Within DFT-r2SCAN, the bcc Mo(110) / about 7 Å of melt-quenched MoO2 / bcc W(110) junction (the lowest in energy of 3 small samples, listed from the bottom up, strained by up to 0.3%, close-packed rows parallel) (remark: a learned potential made the glass; the film has reacted with the leads) is found to have a ⟨q_Bader⟩ of interlayer O of -1.13 e and a ⟨q_Bader⟩ of interlayer Mo of 1.57 e.
Within DFT (LDA), Be-doped rock-salt MgO (4 Be replacing Mg in 16 formula units) (one quasi-random cell, (001) film at -2% biaxial strain, space group P1, pseudocubic axes a ≤ b, single domain at 0 K and fixed strain) (remark: the same calculation in r2SCAN+rVV10 missed its lab check; r2SCAN+rVV10 misses the rise in permittivity seen in real (Be,Mg)O films) is found to have a static relative permittivity ε_r (lowest principal value) of 8.06, a middle principal value of the diagonalised static permittivity tensor of 9.57 and a largest eigenvalue of the static dielectric tensor of 13.2.
A Si vacancy in α-quartz silica (charge -3, spin 1/2, about C1 symmetry, nucleus: O with 2 Si at 1.59 to 1.65 Å, 4.97 Å from the atom with the most spin) was studied in PBEsol on HSE06 geometries (remark: HSE06, which gave the structure, may spread the hole too far), where its ¹⁷O A_iso equals -16.1 MHz, its axial component of the ¹⁷O hyperfine tensor, (A∥ − A_iso)/2 equals -3.24 MHz, its oxygen-17 quadrupole coupling constant (QCC) equals -5.24 MHz and its net spin within the atom's Voronoi cell equals 0.020 electrons.
Within CCSD(T)//ωB97X-D3(BJ), dissociative electron ionisation of an isolated MoI₂ molecule giving neutral MoI, I⁺ and 2 outgoing electrons (remark: not checked against measurements; includes a large, rough spin-orbit shift) is found to have a 0 K thermochemical threshold energy of 12.79 eV.
Within rev-vdW-DF2, Mo(NMe2)4 adsorbed on bare Cu(111) (adsorbed without dissociation, 0.67/nm²) (remark: the same calculation in r2SCAN+rVV10 missed its lab check) is found to have a ΔE_ads (negative means binding) of -1.31 eV.
Within DFT-r2SCAN, substitutional Co on the Hf site in m-hafnium oxide (remark: this charge state isn't settled) is found to have a net atomic charge of Co from Bader analysis, defect charge state 0 of 1.67 e.
a free-standing (011) film of 8 cation layers cut from polar orthorhombic (Pca21) Hf0.5Zr0.5O2 (polar axis c, Hf and Zr in alternate planes, at -1.5% biaxial strain, bare, faces named by its polarization as cut) was studied in HSE06 on r2SCAN+rVV10 geometries (remark: not checked against measurements; the film left that phase as it relaxed, and what it became depends on the search; the k-mesh can miss a band edge), where its ionization potential E_vac − E_VBM at the positively polarized surface equals 6.76 eV, its IP (P⁻ surface) equals 6.76 eV, its electron affinity χ of the positively poled surface equals 1.62 eV, its electron affinity (negative polarization face) equals 1.62 eV and its theoretical E_gap (counting any surface states) equals 5.14 eV.
Within LDA on rescaled PBEsol geometries, the (021) surface of NiSi2 (fluorite structure, unreconstructed, terrace ending in a whole Si-Ni-Si layer, vicinal to (111), third lowest-energy edge termination in PBEsol at midway chemical potentials, whose least coordinated atom is Si with 4 neighbours, stoichiometric) (remark: not checked against measurements) is found to have a work function Φ of 5.04 eV.
SiOC(CF₃)(CHC(CF₃)(O)) on Ir(211) was studied in optB88-vdW//rev-vdW-DF2 (remark: the same calculation in rev-vdW-DF2 missed its lab check), where its formation energy against H₂O(g), CH₄(g), SiH₄(g), HF(g) and H₂(g) equals 4.84 eV.
C on O's site next to C on O's site in monoclinic ZrO2 (P21/c) (charge +2, on the O site with 3 Zr at 2.05 to 2.16 Å, atom: Zr with 5 O at 2.04 to 2.14 Å and 2 C at 2.36 to 2.38 Å, 2.4 Å from the defect) was studied in r2SCAN ΔSCF (remark: such values missed their lab check, which had only other elements), where its Zr 3d core-level shift relative to the perfect crystal equals 0.37 eV, its initial-state Zr 3d binding-energy shift with respect to the pristine crystal equals 0.45 eV and its core-hole screening component of the zirconium 3d XPS chemical shift vs. the defect-free crystal equals -0.08 eV.
An ordered monolayer of the sulfonic acid C18H38O3S (R-SO3H → RSO3* + ½ H2, R = octadecyl) on pristine (110) facet of Mo (coverage 4.09 molecules nm⁻², 2 per surface cell) was studied in rev-vdW-DF2 (remark: this kind of calculation missed its lab check), where its film thickness from the topmost atom of the uncoated substrate to the topmost atom of the monolayer, ignoring hydrogen equals 19.5 Å.
A surface O atom (bonded to H and Al, and to Sn of the adsorbate; donating 2 H bonds to O; 0.4 Å above the adsorbate-free surface's top heavy atom) beside intact adsorbed SnBr4 on hydroxylated α-Al2O3(0001), with 15.3 bridging OH per nm² (coverage 0.73 per nm²) was studied in r2SCAN on r2SCAN+rVV10 geometries (remark: a bond of the surface opens), where its net Bader charge of the oxygen atom in the ground state equals -1.39 e and its net Bader charge of the core-ionized oxygen atom, core-hole charge included equals -0.92 e.
Within r2SCAN+rVV10 on rescaled r2SCAN geometries, the bound vacancy–fluorine pair in platinum (Pt) (Fm-3m) (F adjacent to 12 Pt) (remark: not checked against measurements; run without spin, though r2SCAN would give the crystal moments) is found to have an E_b of interstitial F to the vacancy (no ZPE, E_b > 0 for attraction) of 2.83 eV and a vacancy trap binding energy for the fluorine interstitial (attraction positive, r2SCAN ZPVE included) of 2.87 eV.
Within PBEsol ΔSCF on r2SCAN+rVV10 geometries, an O atom (in C2H2F3O2; bonded to C, and to 3 Ru of the surface) of reacted CF3COOH (turned into C2H2F3O2 (with H from the slab, on Ru)) on Ru(0001) fully covered with fcc-site H (coverage 0.99 × 10¹⁴ cm⁻²) (remark: not checked against measurements; other products may be lower) is found to have an O 1s core-electron binding energy shift (ΔCEBE) relative to O bound to C in an isolated CF₃COOH molecule once the adsorbate-free substrate's work function is added of -2.89 eV.
Within B2GP-PLYP-D3(BJ)//ωB97X-D3(BJ), gaseous MnOCl2 (name: dichlorooxomanganese) (remark: not checked against measurements) is found to have a vertical detachment energy of the anion of 4.51 eV.
the reaction 1/2 Co2(CO)8(g) + 2 SiH3CH3(g) → CoSi2(s) + 4 CO(g) + 2 H2(g) + 2 CH4(g) was studied in r2SCAN+rVV10//rev-vdW-DF2 (remark: this method missed its lab check, putting depositions too far uphill), where its ΔE_elec of reaction equals 1.05 eV, its free energy change of the reaction at 200 °C, 1 bar of each gas equals -2.43 eV, its free energy change of the reaction at 300 °C, 1 bar of each gas equals -3.11 eV and its free energy change of the reaction at 400 °C, 1 bar of each gas equals -3.78 eV.
A Zn atom (neighbours O at 1.90, 1.96 and 1.99 Å; nearest metal Zn at 2.64 Å; 1.96 Å from the defect) at an O vacancy (charge +1; the missing O was bonded to 4 Zn; nearest metals Zn at 1.9 Å, Zn at 2.0 Å, Zn at 2.8 Å, Zn at 2.9 Å and Zn at 3.2 Å) in amorphous oxide with a metal composition of In:Ga:Zn = 1:3:6 was studied in DFT-r2SCAN (remark: not checked against measurements; a learned potential made the glass; the isotropic part lacks core polarization; this form is never the stable one in HSE06), where its ⁶⁷Zn isotropic hyperfine parameter A_iso equals 239 MHz, its zinc-67 principal hyperfine parameter A of smallest magnitude equals 228 MHz, its intermediate-magnitude principal value of the ⁶⁷Zn hyperfine tensor equals 232 MHz and its largest-magnitude principal component of the zinc-67 hyperfine interaction equals 256 MHz.
an isolated pair of neutral Ni and Bi atoms (lowest electronic state found, spin-unrestricted) was studied in scalar-relativistic r2SCAN, where its expectation value of the total spin-squared operator S² at r = 1.4 Å equals 3.76, its expectation value of the total spin-squared operator S² at r = 1.5 Å equals 3.76, its expectation value of the total spin-squared operator S² at r = 1.6 Å equals 0.76, its expectation value of the total spin-squared operator S² at r = 1.8 Å equals 0.76, its expectation value of the total spin-squared operator S² at r = 2 Å equals 0.89 and its expectation value of the total spin-squared operator S² at r = 2.2 Å equals 3.76.
Within r2SCAN + SOC + Boltzmann transport with a constant mean free path, IrGe (Pnma) (r2SCAN cell and atomic positions, with c > a > b) (remark: the same calculation in r2SCAN missed its lab check; so anisotropic that a polycrystal's value can lie far from the mean) is found to have an apparent charge-carrier density from the modulus of the mean Hall constant at 295 K of 3.25 ×10²² cm⁻³ and a Hall-effect mobility at 295 K per nm of carrier mean free path of 1.62 cm² V⁻¹ s⁻¹.
Within DD-r2SCAN, a Li–F defect pair (Li(Ga)–F(O)) in β-gallium oxide (C2/m) (charge-state-specific ground-state geometry) (remark: not checked against measurements) is found to have a lowest of the three principal elastic dipole components, charge -1, Fermi level pinned to the VBM (positive = lattice dilation) of -0.1 eV, a median eigenvalue of P_ij for q = -1 and E_F = E_v (positive = lattice expansion) of 0.5 eV and an elastic dipole tensor, max. principal value (q = -1, E_F at VBM, > 0 for expansion) of 0.8 eV.
Within CCSD(T)//PBE0-D3(BJ), the gas-phase reaction InH2(SiH3) → InH + SiH4 (remark: not checked against measurements) is found to have a ΔH_rxn at 298 K of 11.1 kJ/mol.
Within LAK on r2SCAN geometries, an O atom (bonded to 4 In; 3.65 Å from the defect) at interstitial H (charge +1; as a hydroxyl; nearest metals Zn at 2.4 Å, In at 2.7 Å, In at 2.9 Å, Zn at 2.9 Å and In at 2.9 Å) in amorphous InGaZnO₄ (remark: such values missed their lab check; a learned potential made the glass; includes a lasting rearrangement of the glass; the sign means little, as η is near 1) is found to have a ¹⁷O quadrupolar coupling constant C_Q of 2.30 MHz.
Within ωB97X-D3(BJ), gaseous AlMe2(OSiH3) (name: dimethyl(siloxo)aluminium) is found to have a q_Hirshfeld(Al) of 0.65 e, a Hirshfeld partial charge on each Me ligand of -0.17 e and a Hirshfeld charge on the siloxo ligand of -0.31 e.
Within rev-vdW-DF2//r2SCAN+rVV10, the reaction Si2H6(g) → SiH3* + SiH3* (dissociative adsorption; SiH3 goes to the Si atom and SiH3 to the C atom) at the two atoms of one dimer (bare Si and bare C) on Si(001)-(2×1):H surface, apart from the reacting sites (2.36 nm² surface cell) (remark: r2SCAN+rVV10 missed its lab check on barriers) is found to have an activation barrier from the adsorbed state of 0.50 eV, an E_TS relative to separated reactants of 0.03 eV, a reverse activation barrier E_a(rev) of 2.52 eV and an overall activation energy, largest rise from any state to a later one of 0.50 eV.
a free pair of neutral silicon and zinc atoms (zero of energy at infinitely separated atoms, lowest electronic state obtained) was studied in scalar-relativistic ωB97M-V (remark: not checked against measurements), where its V(r = 0.2 Å) equals 8019.0 eV, its V(r = 0.25 Å) equals 5037.9 eV, its V(r = 0.3 Å) equals 3293.5 eV, its V(r = 0.35 Å) equals 2225.8 eV, its V(r = 0.4 Å) equals 1546.0 eV and its V(r = 0.45 Å) equals 1108.2 eV.
Substitutional In on the Y site in cubic yttrium oxide (Ia-3) (8a site, CN = 6 (O), d_avg = 2.28 Å) was studied in DFT-HSE06 (remark: the host's gap may be too narrow), where its ε(0/−2) − E_v equals 4.78 eV and its E_c − ε(0/−2) equals 0.87 eV.
Within DFT-r2SCAN, a Li interstitial in cubic scandium oxide (remark: this charge state isn't settled) is found to have a net atomic charge of Li from Bader analysis, defect charge state -1 of 0.88 e, a net atomic charge of Li from Bader analysis, defect charge state -2 of 0.88 e and a net atomic charge of Li from Bader analysis, defect charge state -3 of 0.88 e.
Within DD-PBE0 on HSE06 geometries, a C–C defect pair (Cᵢ–Cᵢ) in silicon (Si) (charge -1, spin 1/2, about Cs symmetry, nucleus: Si with 4 Si at 2.32 to 2.36 Å, 3.43 Å from the atom with the most spin, mean of 2 alike) (remark: the isotropic part lacks core polarization) is found to have a Si-29 contact hyperfine constant of -34.4 MHz and an anisotropic ²⁹Si hyperfine constant b (A∥ = a + 2b) of -4.65 MHz.
A S interstitial in zinc-blende SiGe (atomically ordered alloy, minimum-energy site along the migration pathway) was studied in DFT-PBEsol (remark: a rival form or path lies close; not checked against measurements), where its V_rel (q = 0) equals 19.6 Å^3.
the reaction Co(Cp)* → Co* + (Cp)* on Co(0001) was studied in RPBE//rev-vdW-DF2 (remark: this method puts whole depositions too far uphill), where its reaction energy for separately adsorbed reactants and products equals 0.72 eV.
The reaction Si2H6(g) → SiH3* + SiH3* (dissociative adsorption; the two halves go to the two atoms of one dimer) at whichever two nearby dimer atoms give the lowest path (bare Ge and bare Ge) on clean Ge(001)-2x1 with its in-plane lattice constant changed by −1.5% (2.48 nm² surface cell) was studied in r2SCAN+rVV10, where its TS bond distance Si-Ge, shorter of the two bonds formed in the reaction equals 2.54 Å, its TS bond distance Si-Ge, longer of the two bonds formed in the reaction equals 2.56 Å, its transition-state interatomic distance of the Si–Si bond broken in the reaction equals 2.59 Å and its lower bound on ν‡ (imaginary mode, absolute value) equals 224 cm-1.
Within HSE06 on r2SCAN geometries, an O atom (neighbours Ga at 1.93 Å (which has 3 O), Ga at 1.93 Å (4 O), Zn at 2.00 Å (5 O), Zn at 2.12 Å (4 O); 2.09 Å from the defect) at an O vacancy (charge +1; the missing O was bonded to 2 Ga and 1 Zn; nearest metals Ga at 1.6 Å, Zn at 1.8 Å, Ga at 2.0 Å, Ga at 3.3 Å and Ga at 3.4 Å) in amorphous oxide with a metal composition of In:Ga:Zn = 1:1:4 (remark: a learned potential made the glass; it may ionize in a larger cell; this form is never the stable one in HSE06) is found to have an atomic s spin population ρ_s in the PAW sphere of 0.009 electrons and a p-electron spin moment of the atom within its PAW sphere of 0.030 electrons.